{"compound": "reaction Ru(dmbd)* → Ru* + dmbd* on Ru(10-11)", "system": "dmbd: 2,3-dimethylbutadiene", "method": "harmonic transition-state theory on r2SCAN+rVV10//rev-vdW-DF2", "remark": "the same calculation in rev-vdW-DF2 missed its lab check on barriers; an earlier saddle may be higher", "log10 of the rate constant of the forward reaction in s⁻¹ at 200 °C": 7.4, "log10 of the rate constant of the forward reaction in s⁻¹ at 300 °C": 8.3, "log10 of the rate constant of the forward reaction in s⁻¹ at 400 °C": 8.8, "log10 of the reverse rate coefficient in s⁻¹ per surface site at 300 °C, for unit coverages of the reacting species": 6.8}
{"compound": "the aqueous conversion of [In(C2H3N3)(OH)(H2O)4]²⁺ (octahedral, singlet, ligand bound by 1 ring N, protonated at ring N) to [In(C2H3N3)(OH)(H2O)5]²⁺ (pentagonal bipyramidal, singlet, ligand bound by 1 ring N, protonated at ring N)", "system": "balanced by liquid water; ligand, in any protonation state: 1,2,4-triazole", "method": "r2SCAN-D4/SMD//B3LYP-D4 with no outer waters", "remark": "not checked against measurements", "ΔG°(25 °C) [kJ/mol]": 5.7}
{"compound": "diamond cubic Si", "space_group": "Fd-3m", "system": "F on Si's site, charge +1, F relaxed off the site", "method": "r²SCAN", "remark": "rough, as an atom is too loosely held to be harmonic", "stretching constant k(F–Si) for the nearest Si among atoms neighboring F or its starting site [eV/Å²]": 19.5, "F–Si stretching force constant for the 2nd to 4th nearest Si among the neighbors of F and of its initial site [eV/Å²]": 0.3}
{"compound": "gas-phase dissociative electron attachment e⁻ + ZnMe(dmae) → ZnMe⁻ + dmae", "system": "dmae: 2-dimethylaminoethoxo", "method": "B2GP-PLYP-D3(BJ)//ωB97X-D3(BJ)", "remark": "not checked against measurements", "thermodynamic threshold energy at 0 K [eV]": 3.56}